First-principles data

With transition-state theory on r2SCAN+rVV10, we obtain for a C monomer on bare ZrN(100) (remark: this method missed its lab check on barriers; the program warned about an electronic state) a single-path hopping rate in the most favourable direction at 25 °C of 1.6e-22 s⁻¹, a single-path hopping rate in the most favourable direction at 100 °C of 1.4e-15 s⁻¹, a single-path hopping rate in the most favourable direction at 250 °C of 1.3e-07 s⁻¹ and a single-path hopping rate in the most favourable direction at 400 °C of 0.0032 s⁻¹.